Calculated properties

At the r2SCAN+rVV10 level, the clean Cu(110) surface after uptake of 2.8 H atoms/nm² (0.72 nm² cell) (remark: from a provisional projection) shows a mean H-Cu ICOHP (added H bonded to 3 Cu) of -1.31 eV and a mean H-Cu bond order ICOBI (added H bonded to 3 Cu) of 0.17.